Task: estimate the r2SCAN, harmonic result for gallium orthovanadate (No. 63) (element: Ga).
Answer: 1D u_rms(Ga) at 298 K (r2SCAN) 0.068 Å

Q: What does r2SCAN, harmonic give for CaCuGa4 (No. 63) (element: Ga)?
A: The 1D u_rms(Ga) at 298 K (r2SCAN) is 0.112 Å.